First-principles data

VSnS4 [P3m1]
functional: PET-OMat-S+D3(BJ) (machine-learned potential)
remark: without LO-TO splitting
highest zone-center phonon frequency: 382 cm-1

Sb2SeTe2, sheet, +3% biaxial strain in its plane
functional: DFT (PBEsol)
remark: without LO-TO splitting
highest zone-center phonon frequency: 172 cm-1